Computed values

tetragonal Ta₄NbTe₄ (No. 87)
functional: PBEsol
density: 11.63 g/cm³
mean distance to the nearest neighbour: 2.781 Å
lattice constant a: 10.20 Å
lattice constant c: 3.646 Å
mean distance from Nb to its 7 nearest neighbours: 2.903 Å
mean distance from Ta to its 7 nearest neighbours: 2.831 Å